Calculated properties

formula; case; theory; remark; result
amorphous In-Ga-Zn oxide (In:Ga:Zn = 5:1:6); "H on metal at an O vacancy holding one H (charge -1; with two electrons trapped on metals)"; LAK on r2SCAN geometries; "such values missed their lab check, which had only other elements; a learned potential made the glass; most sites may ionize in a larger cell; some sites aren't minima in HSE06; some sites include a lasting rearrangement of the glass; most sites are probably less stable than at charge +1"; "mean magnitude of the ²H quadrupolar coupling constant C_Q over 12 sites 0.065 MHz; min. absolute ²H QCC (C_Q, 12 sites) 0.038 MHz; maximum magnitude of the ²H quadrupolar coupling constant C_Q over 12 sites 0.098 MHz; site-to-site variation in the absolute ²H quadrupole coupling constant C_Q (1σ, 12 sites) 0.018 MHz"
amorphous oxide with a metal composition of In:Ga:Zn = 1:2:1; "hydroxyl's H at interstitial H (charge -1; with two electrons trapped on metals)"; r²SCAN; "such values missed their lab check, which had only other elements; a learned potential made the glass; some sites may ionize in a larger cell; most sites include a lasting rearrangement of the glass; most sites are probably less stable than at charge +1"; "mean magnitude of the ²H quadrupolar coupling constant C_Q over 16 sites 0.241 MHz; min. absolute ²H QCC (C_Q, 16 sites) 0.172 MHz; maximum magnitude of the ²H quadrupolar coupling constant C_Q over 16 sites 0.302 MHz; site-to-site variation in the absolute ²H quadrupole coupling constant C_Q (1σ, 16 sites) 0.051 MHz; site-averaged ²H NMR quadrupolar coupling magnitude C_Q (3 sites whose oxygen is bonded to 1 gallium and 1 zinc neighbours) 0.249 MHz; site-averaged ²H NMR quadrupolar coupling magnitude C_Q (5 sites whose oxygen is bonded to 1 indium and 1 gallium neighbours) 0.219 MHz"
non-crystalline InGaZnO4 formed by cooling at 270 kelvin per picosecond; "H on metal at an O vacancy holding one H (charge -1; with two electrons trapped on metals)"; LAK on r2SCAN geometries; "such values missed their lab check, which had only other elements; a learned potential made the glass; most sites may ionize in a larger cell; some sites aren't minima in HSE06; most sites include a lasting rearrangement of the glass; most sites are probably less stable than at charge +1"; size of the quadrupole coupling C_Q of ²H (mean over the 4 sites where it's bonded to 1 In and 1 Ga) 0.074 MHz
amorphous Ga-Zn oxide (Ga:Zn = 2:1); "hydroxyl's H at interstitial H (charge -1; with two electrons trapped on metals)"; HSE06 on r2SCAN geometries; "such values missed their lab check, which had only other elements; a learned potential made the glass; most sites include a lasting rearrangement of the glass; most sites are probably less stable than at charge +1"; "mean magnitude of the ²H quadrupolar coupling constant C_Q over 6 sites 0.221 MHz; min. absolute ²H QCC (C_Q, 6 sites) 0.168 MHz; maximum magnitude of the ²H quadrupolar coupling constant C_Q over 6 sites 0.298 MHz; site-to-site variation in the absolute ²H quadrupole coupling constant C_Q (1σ, 6 sites) 0.047 MHz"
amorphous In-Ga-Zn oxide (In:Ga:Zn = 4:2:3); hydroxyl's H at an O vacancy holding two H (charge +2); HSE06 on r2SCAN geometries; "such values missed their lab check, which had only other elements; a learned potential made the glass"; "mean magnitude of the ²H quadrupolar coupling constant C_Q over 6 sites 0.242 MHz; min. absolute ²H QCC (C_Q, 6 sites) 0.124 MHz; maximum magnitude of the ²H quadrupolar coupling constant C_Q over 6 sites 0.292 MHz; site-to-site variation in the absolute ²H quadrupole coupling constant C_Q (1σ, 6 sites) 0.066 MHz"
indium zinc oxide (amorphous, 2 In per 1 Zn); hydroxyl's H at interstitial H (charge +1); r²SCAN; "such values missed their lab check, which had only other elements; a learned potential made the glass; some sites include a lasting rearrangement of the glass"; "mean magnitude of the ²H quadrupolar coupling constant C_Q over 8 sites 0.230 MHz; min. absolute ²H QCC (C_Q, 8 sites) 0.166 MHz; maximum magnitude of the ²H quadrupolar coupling constant C_Q over 8 sites 0.260 MHz; site-to-site variation in the absolute ²H quadrupole coupling constant C_Q (1σ, 8 sites) 0.032 MHz"
amorphous oxide with a metal composition of In:Ga:Zn = 2:1:3; "H on metal at an O vacancy holding one H (charge -1; with two electrons trapped on metals)"; LAK on r2SCAN geometries; "such values missed their lab check, which had only other elements; a learned potential made the glass; some sites may ionize in a larger cell; some sites include a lasting rearrangement of the glass; most sites are probably less stable than at charge +1"; "mean magnitude of the ²H quadrupolar coupling constant C_Q over 6 sites 0.066 MHz; min. absolute ²H QCC (C_Q, 6 sites) 0.054 MHz; maximum magnitude of the ²H quadrupolar coupling constant C_Q over 6 sites 0.078 MHz; site-to-site variation in the absolute ²H quadrupole coupling constant C_Q (1σ, 6 sites) 0.008 MHz"
amorphous oxide with a metal composition of In:Ga:Zn = 1:4:1; H on metal at an O vacancy holding one H (charge +1); HSE06 on r2SCAN geometries; "such values missed their lab check, which had only other elements; a learned potential made the glass; some sites include a lasting rearrangement of the glass"; "mean magnitude of the ²H quadrupolar coupling constant C_Q over 6 sites 0.074 MHz; min. absolute ²H QCC (C_Q, 6 sites) 0.053 MHz; maximum magnitude of the ²H quadrupolar coupling constant C_Q over 6 sites 0.085 MHz; site-to-site variation in the absolute ²H quadrupole coupling constant C_Q (1σ, 6 sites) 0.011 MHz"
amorphous oxide with a metal composition of In:Ga:Zn = 3:2:1; "H on metal at an O vacancy holding one H (charge -1; with two electrons trapped on metals)"; r²SCAN; "such values missed their lab check, which had only other elements; a learned potential made the glass; most sites may ionize in a larger cell; some sites include a lasting rearrangement of the glass; most sites are probably less stable than at charge +1"; "mean magnitude of the ²H quadrupolar coupling constant C_Q over 6 sites 0.059 MHz; min. absolute ²H QCC (C_Q, 6 sites) 0.023 MHz; maximum magnitude of the ²H quadrupolar coupling constant C_Q over 6 sites 0.086 MHz; site-to-site variation in the absolute ²H quadrupole coupling constant C_Q (1σ, 6 sites) 0.021 MHz"
indium zinc oxide (amorphous, 1 In per 3 Zn); hydroxyl's H at interstitial H (charge +1); r²SCAN; "such values missed their lab check, which had only other elements; a learned potential made the glass; some sites include a lasting rearrangement of the glass"; "mean magnitude of the ²H quadrupolar coupling constant C_Q over 15 sites 0.220 MHz; min. absolute ²H QCC (C_Q, 15 sites) 0.137 MHz; maximum magnitude of the ²H quadrupolar coupling constant C_Q over 15 sites 0.295 MHz; site-to-site variation in the absolute ²H quadrupole coupling constant C_Q (1σ, 15 sites) 0.050 MHz; site-averaged ²H NMR quadrupolar coupling magnitude C_Q (3 sites whose oxygen is bonded to 1 indium and 2 zinc neighbours) 0.254 MHz; size of the quadrupole coupling C_Q of ²H (mean over the 9 sites where its O is bonded to 3 Zn) 0.214 MHz"
amorphous In-Ga-Zn oxide (In:Ga:Zn = 3:1:1); "hydroxyl's H at interstitial H (charge -1; with two electrons trapped on metals)"; LAK on r2SCAN geometries; "such values missed their lab check, which had only other elements; a learned potential made the glass; most sites may ionize in a larger cell; most sites include a lasting rearrangement of the glass; most sites are probably less stable than at charge +1"; "mean magnitude of the ²H quadrupolar coupling constant C_Q over 15 sites 0.257 MHz; min. absolute ²H QCC (C_Q, 15 sites) 0.173 MHz; maximum magnitude of the ²H quadrupolar coupling constant C_Q over 15 sites 0.302 MHz; site-to-site variation in the absolute ²H quadrupole coupling constant C_Q (1σ, 15 sites) 0.037 MHz; size of the quadrupole coupling C_Q of ²H (mean over the 5 sites where its O is bonded to 2 In) 0.276 MHz; site-averaged ²H NMR quadrupolar coupling magnitude C_Q (3 sites whose oxygen is bonded to 2 indium and 1 zinc neighbours) 0.228 MHz"
amorphous In-Ga oxide (In:Ga = 1:1); hydroxyl's H at interstitial H (charge +1); LAK on r2SCAN geometries; "such values missed their lab check, which had only other elements; a learned potential made the glass; some sites include a lasting rearrangement of the glass"; "mean magnitude of the ²H quadrupolar coupling constant C_Q over 16 sites 0.224 MHz; min. absolute ²H QCC (C_Q, 16 sites) 0.117 MHz; maximum magnitude of the ²H quadrupolar coupling constant C_Q over 16 sites 0.290 MHz; site-to-site variation in the absolute ²H quadrupole coupling constant C_Q (1σ, 16 sites) 0.048 MHz; size of the quadrupole coupling C_Q of ²H (mean over the 3 sites where its O is bonded to 2 In) 0.240 MHz; site-averaged ²H NMR quadrupolar coupling magnitude C_Q (5 sites whose oxygen is bonded to 2 indium and 1 gallium neighbours) 0.238 MHz"
indium gallium oxide (amorphous, 2 In per 1 Ga); hydroxyl's H at interstitial H (charge +1); r²SCAN; "such values missed their lab check, which had only other elements; a learned potential made the glass; some sites include a lasting rearrangement of the glass"; "mean magnitude of the ²H quadrupolar coupling constant C_Q over 8 sites 0.214 MHz; min. absolute ²H QCC (C_Q, 8 sites) 0.156 MHz; maximum magnitude of the ²H quadrupolar coupling constant C_Q over 8 sites 0.274 MHz; site-to-site variation in the absolute ²H quadrupole coupling constant C_Q (1σ, 8 sites) 0.044 MHz; size of the quadrupole coupling C_Q of ²H (mean over the 3 sites where its O is bonded to 3 In) 0.215 MHz; site-averaged ²H NMR quadrupolar coupling magnitude C_Q (3 sites whose oxygen is bonded to 1 indium and 2 gallium neighbours) 0.211 MHz"
amorphous In-Ga-Zn oxide (In:Ga:Zn = 1:3:2); H on metal at an O vacancy holding one H (charge +1); r²SCAN; "such values missed their lab check, which had only other elements; a learned potential made the glass"; "mean magnitude of the ²H quadrupolar coupling constant C_Q over 17 sites 0.061 MHz; min. absolute ²H QCC (C_Q, 17 sites) 0.032 MHz; maximum magnitude of the ²H quadrupolar coupling constant C_Q over 17 sites 0.089 MHz; site-to-site variation in the absolute ²H quadrupole coupling constant C_Q (1σ, 17 sites) 0.014 MHz; size of the quadrupole coupling C_Q of ²H (mean over the 4 sites where it's bonded to 2 Ga) 0.066 MHz; size of the quadrupole coupling C_Q of ²H (mean over the 4 sites where it's bonded to 1 Ga and 1 Zn) 0.076 MHz"
amorphous In-Ga-Zn oxide (In:Ga:Zn = 10:1:1); H on metal at an O vacancy holding two H (charge +2); r²SCAN; "such values missed their lab check, which had only other elements; a learned potential made the glass"; "mean magnitude of the ²H quadrupolar coupling constant C_Q over 4 sites 0.043 MHz; min. absolute ²H QCC (C_Q, 4 sites) 0.021 MHz; maximum magnitude of the ²H quadrupolar coupling constant C_Q over 4 sites 0.067 MHz; site-to-site variation in the absolute ²H quadrupole coupling constant C_Q (1σ, 4 sites) 0.020 MHz"
indium gallium oxide (amorphous, 1 In per 2 Ga); H on metal at interstitial H (charge -1); LAK on r2SCAN geometries; "such values missed their lab check, which had only other elements; a learned potential made the glass; some sites include a lasting rearrangement of the glass; most sites probably have a lower form"; "mean magnitude of the ²H quadrupolar coupling constant C_Q over 8 sites 0.079 MHz; min. absolute ²H QCC (C_Q, 8 sites) 0.058 MHz; maximum magnitude of the ²H quadrupolar coupling constant C_Q over 8 sites 0.093 MHz; site-to-site variation in the absolute ²H quadrupole coupling constant C_Q (1σ, 8 sites) 0.012 MHz"
amorphous In-Ga-Zn oxide (In:Ga:Zn = 1:1:2); "hydroxyl's H at interstitial H (charge -1; with two electrons trapped on metals)"; HSE06 on r2SCAN geometries; "such values missed their lab check, which had only other elements; a learned potential made the glass; some sites may ionize in a larger cell; some sites aren't minima in HSE06; most sites include a lasting rearrangement of the glass; most sites are probably less stable than at charge +1"; "mean magnitude of the ²H quadrupolar coupling constant C_Q over 21 sites 0.248 MHz; min. absolute ²H QCC (C_Q, 21 sites) 0.128 MHz; maximum magnitude of the ²H quadrupolar coupling constant C_Q over 21 sites 0.305 MHz; site-to-site variation in the absolute ²H quadrupole coupling constant C_Q (1σ, 21 sites) 0.050 MHz; size of the quadrupole coupling C_Q of ²H (mean over the 4 sites where its O is bonded to 1 In, 1 Ga and 1 Zn) 0.216 MHz; site-averaged ²H NMR quadrupolar coupling magnitude C_Q (9 sites whose oxygen is bonded to 1 indium and 2 zinc neighbours) 0.253 MHz"
indium gallium oxide (amorphous, 1 In per 5 Ga); "hydroxyl's H at interstitial H (charge -1; with two electrons trapped on metals)"; LAK on r2SCAN geometries; "such values missed their lab check, which had only other elements; a learned potential made the glass; some sites include a lasting rearrangement of the glass; most sites are probably less stable than at charge +1"; "mean magnitude of the ²H quadrupolar coupling constant C_Q over 8 sites 0.231 MHz; min. absolute ²H QCC (C_Q, 8 sites) 0.150 MHz; maximum magnitude of the ²H quadrupolar coupling constant C_Q over 8 sites 0.304 MHz; site-to-site variation in the absolute ²H quadrupole coupling constant C_Q (1σ, 8 sites) 0.051 MHz"
amorphous Ga-Zn oxide (Ga:Zn = 1:5); hydroxyl's H at interstitial H (charge +1); LAK on r2SCAN geometries; "such values missed their lab check, which had only other elements; a learned potential made the glass; some sites include a lasting rearrangement of the glass"; "mean magnitude of the ²H quadrupolar coupling constant C_Q over 8 sites 0.260 MHz; min. absolute ²H QCC (C_Q, 8 sites) 0.186 MHz; maximum magnitude of the ²H quadrupolar coupling constant C_Q over 8 sites 0.299 MHz; site-to-site variation in the absolute ²H quadrupole coupling constant C_Q (1σ, 8 sites) 0.047 MHz"
amorphous Ga2O3; H on metal at an O vacancy holding two H (charge 0); LAK on r2SCAN geometries; "such values missed their lab check, which had only other elements; a learned potential made the glass"; "mean magnitude of the ²H quadrupolar coupling constant C_Q over 8 sites 0.081 MHz; min. absolute ²H QCC (C_Q, 8 sites) 0.052 MHz; maximum magnitude of the ²H quadrupolar coupling constant C_Q over 8 sites 0.109 MHz; site-to-site variation in the absolute ²H quadrupole coupling constant C_Q (1σ, 8 sites) 0.019 MHz"
amorphous oxide with a metal composition of In:Ga:Zn = 4:1:1; H on metal at an O vacancy holding two H (charge +2); LAK on r2SCAN geometries; "such values missed their lab check, which had only other elements; a learned potential made the glass; some sites include a lasting rearrangement of the glass"; "mean magnitude of the ²H quadrupolar coupling constant C_Q over 4 sites 0.033 MHz; min. absolute ²H QCC (C_Q, 4 sites) 0.018 MHz; maximum magnitude of the ²H quadrupolar coupling constant C_Q over 4 sites 0.052 MHz; site-to-site variation in the absolute ²H quadrupole coupling constant C_Q (1σ, 4 sites) 0.015 MHz"
indium zinc oxide (amorphous, 5 In per 1 Zn); "hydroxyl's H at interstitial H (charge -1; with two electrons trapped on metals)"; HSE06 on r2SCAN geometries; "such values missed their lab check, which had only other elements; a learned potential made the glass; most sites may ionize in a larger cell; most sites include a lasting rearrangement of the glass; most sites are probably less stable than at charge +1"; "mean magnitude of the ²H quadrupolar coupling constant C_Q over 8 sites 0.197 MHz; min. absolute ²H QCC (C_Q, 8 sites) 0.110 MHz; maximum magnitude of the ²H quadrupolar coupling constant C_Q over 8 sites 0.282 MHz; site-to-site variation in the absolute ²H quadrupole coupling constant C_Q (1σ, 8 sites) 0.058 MHz"
amorphous oxide with a metal composition of In:Ga:Zn = 2:1:2; "hydroxyl's H at interstitial H (charge -1; with two electrons trapped on metals)"; r²SCAN; "such values missed their lab check, which had only other elements; a learned potential made the glass; most sites may ionize in a larger cell; some sites aren't minima in HSE06; most sites include a lasting rearrangement of the glass; most sites are probably less stable than at charge +1"; "mean magnitude of the ²H quadrupolar coupling constant C_Q over 16 sites 0.230 MHz; min. absolute ²H QCC (C_Q, 16 sites) 0.160 MHz; maximum magnitude of the ²H quadrupolar coupling constant C_Q over 16 sites 0.303 MHz; site-to-site variation in the absolute ²H quadrupole coupling constant C_Q (1σ, 16 sites) 0.050 MHz; site-averaged ²H NMR quadrupolar coupling magnitude C_Q (3 sites whose oxygen is bonded to 2 indium and 1 zinc neighbours) 0.223 MHz; site-averaged ²H NMR quadrupolar coupling magnitude C_Q (3 sites whose oxygen is bonded to 1 indium and 1 zinc neighbours) 0.236 MHz"
amorphous In-Ga-Zn oxide (In:Ga:Zn = 1:3:6); H on metal at interstitial H (charge -1); HSE06 on r2SCAN geometries; "such values missed their lab check, which had only other elements; a learned potential made the glass; some sites include a lasting rearrangement of the glass; most sites probably have a lower form"; "mean magnitude of the ²H quadrupolar coupling constant C_Q over 16 sites 0.067 MHz; min. absolute ²H QCC (C_Q, 16 sites) 0.048 MHz; maximum magnitude of the ²H quadrupolar coupling constant C_Q over 16 sites 0.078 MHz; site-to-site variation in the absolute ²H quadrupole coupling constant C_Q (1σ, 16 sites) 0.011 MHz; size of the quadrupole coupling C_Q of ²H (mean over the 4 sites where it's bonded to 1 Ga and 1 Zn) 0.064 MHz; size of the quadrupole coupling C_Q of ²H (mean over the 6 sites where it's bonded to 2 Zn) 0.062 MHz"
indium zinc oxide (amorphous, 1 In per 1 Zn); H on metal at an O vacancy holding one H (charge +1); LAK on r2SCAN geometries; "such values missed their lab check, which had only other elements; a learned potential made the glass; some sites include a lasting rearrangement of the glass"; "mean magnitude of the ²H quadrupolar coupling constant C_Q over 12 sites 0.047 MHz; min. absolute ²H QCC (C_Q, 12 sites) 0.026 MHz; maximum magnitude of the ²H quadrupolar coupling constant C_Q over 12 sites 0.073 MHz; site-to-site variation in the absolute ²H quadrupole coupling constant C_Q (1σ, 12 sites) 0.014 MHz"
amorphous Ga-Zn oxide (Ga:Zn = 5:1); H on metal at interstitial H (charge -1); HSE06 on r2SCAN geometries; "such values missed their lab check, which had only other elements; a learned potential made the glass; some sites include a lasting rearrangement of the glass; most sites probably have a lower form"; "mean magnitude of the ²H quadrupolar coupling constant C_Q over 8 sites 0.074 MHz; min. absolute ²H QCC (C_Q, 8 sites) 0.040 MHz; maximum magnitude of the ²H quadrupolar coupling constant C_Q over 8 sites 0.118 MHz; site-to-site variation in the absolute ²H quadrupole coupling constant C_Q (1σ, 8 sites) 0.023 MHz"
amorphous oxide with a metal composition of In:Ga:Zn = 2:1:1; hydroxyl's H at an O vacancy holding two H (charge +2); r²SCAN; "such values missed their lab check, which had only other elements; a learned potential made the glass; some sites include a lasting rearrangement of the glass"; "mean magnitude of the ²H quadrupolar coupling constant C_Q over 7 sites 0.234 MHz; min. absolute ²H QCC (C_Q, 7 sites) 0.177 MHz; maximum magnitude of the ²H quadrupolar coupling constant C_Q over 7 sites 0.290 MHz; site-to-site variation in the absolute ²H quadrupole coupling constant C_Q (1σ, 7 sites) 0.043 MHz"
amorphous oxide with a metal composition of In:Ga:Zn = 2:2:1; "hydroxyl's H at interstitial H (charge -1; with two electrons trapped on metals)"; LAK on r2SCAN geometries; "such values missed their lab check, which had only other elements; a learned potential made the glass; some sites may ionize in a larger cell; some sites aren't minima in HSE06; some sites include a lasting rearrangement of the glass; most sites are probably less stable than at charge +1"; "mean magnitude of the ²H quadrupolar coupling constant C_Q over 32 sites 0.235 MHz; min. absolute ²H QCC (C_Q, 32 sites) 0.110 MHz; maximum magnitude of the ²H quadrupolar coupling constant C_Q over 32 sites 0.311 MHz; site-to-site variation in the absolute ²H quadrupole coupling constant C_Q (1σ, 32 sites) 0.044 MHz; size of the quadrupole coupling C_Q of ²H (mean over the 4 sites where its O is bonded to 2 In) 0.244 MHz; site-averaged ²H NMR quadrupolar coupling magnitude C_Q (4 sites whose oxygen is bonded to 2 indium and 1 gallium neighbours) 0.248 MHz"
amorphous oxide with a metal composition of In:Ga:Zn = 5:1:3; hydroxyl's H at an O vacancy holding two H (charge +2); HSE06 on r2SCAN geometries; "such values missed their lab check, which had only other elements; a learned potential made the glass; some sites include a lasting rearrangement of the glass"; "mean magnitude of the ²H quadrupolar coupling constant C_Q over 4 sites 0.233 MHz; min. absolute ²H QCC (C_Q, 4 sites) 0.196 MHz; maximum magnitude of the ²H quadrupolar coupling constant C_Q over 4 sites 0.278 MHz; site-to-site variation in the absolute ²H quadrupole coupling constant C_Q (1σ, 4 sites) 0.035 MHz"
indium gallium oxide (amorphous, 3 In per 1 Ga); "hydroxyl's H at interstitial H (charge -1; with two electrons trapped on metals)"; LAK on r2SCAN geometries; "such values missed their lab check, which had only other elements; a learned potential made the glass; most sites may ionize in a larger cell; some sites aren't minima in HSE06; some sites include a lasting rearrangement of the glass; most sites are probably less stable than at charge +1"; "mean magnitude of the ²H quadrupolar coupling constant C_Q over 15 sites 0.241 MHz; min. absolute ²H QCC (C_Q, 15 sites) 0.091 MHz; maximum magnitude of the ²H quadrupolar coupling constant C_Q over 15 sites 0.301 MHz; site-to-site variation in the absolute ²H quadrupole coupling constant C_Q (1σ, 15 sites) 0.058 MHz; size of the quadrupole coupling C_Q of ²H (mean over the 6 sites where its O is bonded to 2 In) 0.265 MHz; size of the quadrupole coupling C_Q of ²H (mean over the 5 sites where its O is bonded to 3 In) 0.194 MHz"
amorphous In-Ga-Zn oxide (In:Ga:Zn = 2:3:1); H on metal at an O vacancy holding two H (charge 0); LAK on r2SCAN geometries; "such values missed their lab check, which had only other elements; a learned potential made the glass"; "mean magnitude of the ²H quadrupolar coupling constant C_Q over 4 sites 0.079 MHz; min. absolute ²H QCC (C_Q, 4 sites) 0.064 MHz; maximum magnitude of the ²H quadrupolar coupling constant C_Q over 4 sites 0.093 MHz; site-to-site variation in the absolute ²H quadrupole coupling constant C_Q (1σ, 4 sites) 0.013 MHz"
amorphous oxide with a metal composition of In:Ga:Zn = 1:1:4; H on metal at an O vacancy holding two H (charge +2); LAK on r2SCAN geometries; "such values missed their lab check, which had only other elements; a learned potential made the glass"; "mean magnitude of the ²H quadrupolar coupling constant C_Q over 4 sites 0.050 MHz; min. absolute ²H QCC (C_Q, 4 sites) 0.041 MHz; maximum magnitude of the ²H quadrupolar coupling constant C_Q over 4 sites 0.062 MHz; site-to-site variation in the absolute ²H quadrupole coupling constant C_Q (1σ, 4 sites) 0.009 MHz"